1. amorphous ternary oxide containing indium and zinc in a mole ratio of 5 to 1, O atom (bonded to 3 In and 1 Zn; 3.58 Å from the defect) at interstitial H (charge -1; as a hydroxyl; nearest metals In at 2.4 Å, In at 2.7 Å, In at 2.7 Å, In at 2.7 Å and In at 2.8 Å): DFT (r2SCAN) (remark: not checked against measurements; a learned potential made the glass; it may ionize in a larger cell; metals trap two of the electrons, and in HSE06 such forms are almost never as stable as charge +1; without the cell's charged background, about 0.2 eV higher per unit of positive charge; with the core hole its sign may differ) initial-state chemical shift of the O 1s binding energy from its mean in the defect-free film 0.20 eV, defect-induced initial-state shift in the O 1s binding energy of the same atom 0.06 eV
2. AsH2(tBu) adsorbed on α-cristobalite SiO2(101) with 4.9 single silanols per nm², coverage 0.61 per nm², intact: ωB97M-V//r2SCAN+rVV10 (remark: the same calculation in r2SCAN+rVV10 missed its lab check) E_ad (negative values indicate attraction to the surface) -0.55 eV